Simulation summary

CoNi2Ge6 (I4/mmm) / PET-OMat-S (machine-learned potential) / lowest optical phonon frequency at Γ (imaginary shown as negative): 75.16 1/cm